TiSi in Pnma, interstitial Br, Br takes a site of Si and pushes that atom out, under 1 bar each of HBr and H2, if no compound forms by RPBE on rescaled r²SCAN geometries (remark: not checked against measurements; the lowest interstitial has a host atom off its site, which may take a high barrier to reach; in the undisturbed crystal it would dissolve less, bind to vacancies more strongly and perhaps move faster; the small cell strains the interstitial, raising its energy) → log10 of the equilibrium concentration of dissolved Br in atoms per host atom at 100 °C -99.6, log10 of the equilibrium concentration of dissolved Br in atoms per host atom at 400 °C -57.5, log10 of the equilibrium concentration of dissolved Br in atoms per host atom at 800 °C -37.9
Ta2N in P-31m, interstitial Br, under 1 bar each of HBr and H2, if no compound forms by RPBE on rescaled r²SCAN geometries (remark: not checked against measurements; the lowest interstitial has a host atom off its site, which may take a high barrier to reach; in the undisturbed crystal it would dissolve less, bind to vacancies more strongly and perhaps move faster; the small cell strains the interstitial, raising its energy) → log10 of the equilibrium concentration of dissolved Br in atoms per host atom at 100 °C -118.4, log10 of the equilibrium concentration of dissolved Br in atoms per host atom at 400 °C -68.0, log10 of the equilibrium concentration of dissolved Br in atoms per host atom at 800 °C -44.6
tungsten mononitride in Pm-3m, Br<sub>i</sub> center, kick-out configuration with Br on the N site, in equilibrium with 1 bar HBr and 1 bar H<sub>2</sub>, provided no compound precipitates by RPBE on rescaled r²SCAN geometries (remark: not checked against measurements; the lowest interstitial has a host atom off its site, which may take a high barrier to reach; in the undisturbed crystal it would dissolve less, bind to vacancies much more strongly and perhaps move faster; the small cell strains the interstitial, raising its energy) → log10 of the equilibrium concentration of dissolved Br in atoms per host atom at 100 °C -86.6, log10 of the equilibrium concentration of dissolved Br in atoms per host atom at 400 °C -50.0, log10 of the equilibrium concentration of dissolved Br in atoms per host atom at 800 °C -33.0
cobalt monosilicide in P2<sub>1</sub>3, Br<sub>i</sub> center, p(Br<sub>2</sub>) = 1 bar, compound formation neglected by PBEsol on rescaled r²SCAN geometries (remark: not checked against measurements; the small cell strains the interstitial, raising its energy) → log10 of the equilibrium concentration of dissolved Br in atoms per host atom at 100 °C -143.5, log10 of the equilibrium concentration of dissolved Br in atoms per host atom at 400 °C -81.7, log10 of the equilibrium concentration of dissolved Br in atoms per host atom at 800 °C -53.0